Calculations on chalcopyrite zinc silicon diarsenide with r2SCAN with spin-orbit coupling yield an electronic band gap Eg at the r²SCAN+SOC level of 1.35 eV. In the lab, ZnSiAs2 (I-42d) shows a band gap of 1.75 eV.

Calculations on Ruddlesden-Popper ZrBa2O4 [#139] with r2SCAN+rVV10 yield a net magnetization of 0.00 Bohr magnetons per atom.

With PBEsol, we obtain for La2AsI2 [#164] a λ⟨ω²⟩ of 42 meV² and an ωln of 11.7 meV.

Calculations on RhRbSe2 [#166] with r2SCAN+rVV10 yield a density ρ of 6.08 g/cc, an energy above the convex hull of competing phases of -34 meV per atom and a cohesive energy Ec of 3.86 eV per atom.

With r2SCAN, we obtain for ordered Zr0.5Ti1.5As [#107] a ρ(300 K) of 23.6 μΩ cm.

With r2SCAN+rVV10, we obtain for HgRb6S4 [#186] (remark: without LO-TO splitting) a highest optical phonon frequency at Γ of 250 cm^-1.

With r2SCAN, we obtain for Ag2PdY4La2 [#139] (no spin) a heat of formation of -0.32 eV per atom.

Calculations on SrK2P6 [#191] with r2SCAN+rVV10 yield a net magnetization of 0.00 Bohr magnetons per atom.

With r2SCAN+rVV10, we obtain for LiCa4B3N6 [Im-3m] a density ρ of 2.68 g/cc, an energy above the convex hull of competing phases of -47 meV per atom and a cohesive energy Ec of 5.54 eV per atom. Experimentally, it has a density of 2.615 g/cm³ (cubic, X-ray density).

Calculations on Bi5Hg2Li3Na2 [#107] with r2SCAN+rVV10 yield an average volume per atom of 25.1 Å3/atom.

Calculations on Sb4O5 [#119] with r2SCAN yield a heat of formation of -1.27 eV per atom.

Calculations on CdBa2As2 [#36] with r2SCAN+rVV10 yield a density ρ of 5.53 g/cc, an energy above the convex hull of competing phases of -60 meV per atom and a cohesive energy Ec of 3.54 eV per atom.